DFT results

## rhombohedral Li2VBiO6 (space group R3)
r2SCAN+rVV10 results
remark: doubtful
electron effective mass: 0.75 mₑ

## tetragonal NaLaHf2O6 (space group P4/mmm), on the lattice of NaLaTi2O6
PBE+U results
electron effective mass: 0.55 mₑ

## AuBS2 (space group I-42d)
PBE results
electron effective mass: 0.21 mₑ

## rhombohedral LaYCr2O6 (space group R3), at 5 GPa
LDA+U results
remark: doubtful
electron effective mass: 1.11 mₑ

## Be2Zn2S3Se (space group P3m1)
PBE+D3 results
electron effective mass: 0.23 mₑ

## Sc2InGaO6 (space group R3)
PBEsol results
electron effective mass: 0.38 mₑ

## Zn5HgS6 (space group P3m1)
PBEsol results
electron effective mass: 0.15 mₑ

## rhombohedral In2AlGaO6 (space group R3)
PBE+D3 results
electron effective mass: 0.21 mₑ